- La2SnS5 (space group Pbam), interstitial Sn, in the growth that favours it most: r²SCAN with HSE06 band edges (remark: further charges may be stable) formation energy ΔEf with the Fermi level at the center of the bandgap 0.76 eV